scalar-relativistic r2SCAN gives an isolated pair of neutral Li and Ba atoms (lowest electronic state found, the interaction energy over the bare nuclei's repulsion) (remark: not checked against measurements) a screening function (1.4 Å apart) of 0.00682, a screening function (1.5 Å apart) of 0.00514, a screening function (1.6 Å apart) of 0.00386, a screening function (1.8 Å apart) of 0.00220, a screening function (2 Å apart) of 0.00128 and a screening function (2.2 Å apart) of 0.000748. scalar-relativistic r2SCAN gives an isolated neutral Cl–Y atom pair (state: lowest found, ratio: interaction energy / unscreened nuclear repulsion energy) (remark: not checked against measurements) a screening function (1.1 Å apart) of 0.00953, a screening function (1.2 Å apart) of 0.00697, a screening function (1.3 Å apart) of 0.00506, a screening function (1.4 Å apart) of 0.00348, a screening function (1.5 Å apart) of 0.00226 and a screening function (1.6 Å apart) of 0.00131. scalar-relativistic r2SCAN predicts that an isolated neutral P–Tc atom pair (state: lowest found, ratio: interaction energy / unscreened nuclear repulsion energy) (remark: not checked against measurements) has a screening function (0.5 Å apart) of 0.0648, a screening function (0.6 Å apart) of 0.0445, a screening function (0.7 Å apart) of 0.0318 and a screening function (0.8 Å apart) of 0.0229. scalar-relativistic r2SCAN predicts that an isolated pair of neutral H and Zn atoms (lowest electronic state found, the interaction energy over the bare nuclei's repulsion) (remark: not checked against measurements) has a screening function (0.25 Å apart) of 0.236, a screening function (0.3 Å apart) of 0.182, a screening function (0.35 Å apart) of 0.142, a screening function (0.4 Å apart) of 0.112, a screening function (0.45 Å apart) of 0.0901 and a screening function (0.5 Å apart) of 0.0735. scalar-relativistic r2SCAN gives an isolated neutral Hg–Pb atom pair (state: lowest found, ratio: interaction energy / unscreened nuclear repulsion energy) (remark: not checked against measurements) a screening function (0.45 Å apart) of 0.0403, a screening function (0.5 Å apart) of 0.0313, a screening function (0.6 Å apart) of 0.0200, a screening function (0.7 Å apart) of 0.0134, a screening function (0.8 Å apart) of 0.00907 and a screening function (0.9 Å apart) of 0.00627. scalar-relativistic r2SCAN predicts that an isolated neutral Ar–Pd atom pair (state: lowest found, ratio: interaction energy / unscreened nuclear repulsion energy) (remark: not checked against measurements) has a screening function (1.2 Å apart) of 0.00470, a screening function (1.3 Å apart) of 0.00330, a screening function (1.4 Å apart) of 0.00228, a screening function (1.5 Å apart) of 0.00154, a screening function (1.6 Å apart) of 0.00101 and a screening function (1.8 Å apart) of 0.000388. scalar-relativistic r2SCAN predicts that an isolated pair of neutral F and Ru atoms (lowest electronic state found, the interaction energy over the bare nuclei's repulsion) (remark: not checked against measurements) has a screening function (0.5 Å apart) of 0.0693, a screening function (0.6 Å apart) of 0.0448, a screening function (0.7 Å apart) of 0.0287, a screening function (0.8 Å apart) of 0.0187, a screening function (0.9 Å apart) of 0.0125 and a screening function (1 Å apart) of 0.00827. scalar-relativistic r2SCAN predicts that an isolated neutral Cr–Xe atom pair (state: lowest found, ratio: interaction energy / unscreened nuclear repulsion energy) (remark: not checked against measurements) has a screening function (2.2 Å apart) of 0.000233, a screening function (2.4 Å apart) of 0.000117, a screening function (2.6 Å apart) of 5.72e-05, a screening function (2.8 Å apart) of 2.71e-05, a screening function (3 Å apart) of 1.15e-05 and a screening function (3.25 Å apart) of 1.93e-06.